First-principles data

[vdW-DF2] lanthanum palladium silicide (LaPdSi) (I4₁md), (100) slab, 8.5 Å thick film: D(E) averaged from about 0.2 eV below to about 0.2 eV above E_F = 0.615 states/eV per atom
[LDA] lanthanum antimonide (LaSb) (P4/mmm), (110) slab, 17.5 Å thick film (remark: doubtful): D(E) averaged from about 0.2 eV below to about 0.2 eV above E_F = 0.483 states/eV per atom
[HSE06] intermetallic YScSn (P4/nmm): theoretical energy gap = 0.0 eV
[HSE06] intermetallic Ti₂Co₃Ni (R3̄m), Mo_{Ti}, 1-in-8 replacement (remark: doubtful: the cells may be in different spin or electronic states, so their differences needn't come from the stated change): D(E) averaged from about 0.4 eV below to about 0.4 eV above E_F = 0.504 states/eV per atom
[r2SCAN] layered perovskite Ta₂SrK₂O₇, F_{O} (site 1 of 3), 1-in-14 replacement (remark: doubtful): total spin magnetic moment of the cell = 0.249 μ_B, max. atomic spin moment m_s = 0.055 μ_B
[r2SCAN+SOC] (0001)-oriented intermetallic Ta₅Mo₂ surface (R3̄m), 13.0 Å thick film: surface energy γ = 3.5 J/m²
[TM] (010)-oriented intermetallic Ru₃Ga₂Al surface (Cmmm), 6.3 Å thick film: workfunction = 4.7 eV
[rVV10] SrPdAuAsBi (P4/nmm): D(E) averaged from about 0.4 eV below to about 0.4 eV above E_F = 0.434 states/eV per atom
[PBEsol] (0001)-oriented intermetallic Ta₃Mo₄ surface (R3̄m), 6.5 Å thick film: D(E) averaged from about 0.2 eV below to about 0.2 eV above E_F = 1.390 states/eV per atom
[GAM] intermetallic Ca₃Mg₃In₂Ga, (101̄0) slab, ≈14-Å-thick layer with the outermost Ca substituted by Ba, indices in the ordered crystal's lattice basis (remark: doubtful): D(E) averaged from about 0.2 eV below to about 0.2 eV above E_F = 0.626 states/eV per atom
[HSE06] YGe (Pnma), (100) surface, 11.8 Å film: workfunction = 2.3 eV
[HSE06] lanthanum gallium antimonide (La₂GaSb₄) (P4̄m2): D(E) averaged from about 0.4 eV below to about 0.4 eV above E_F = 0.233 states/eV per atom